{"compound": "alpha-gallium(III) nitride", "system": "interstitial rhodium, charge +2, spin 1/2, about Cs symmetry, nucleus: Ga with 4 N at 1.92 to 1.96 Å, 3.88 Å from the atom with the most spin", "method": "r²SCAN on HSE06 geometries", "quadrupole coupling eQVzz/h of ⁶⁹Ga [MHz]": 11.7, "net spin on the atom (in its Voronoi cell) [electrons]": 0.009}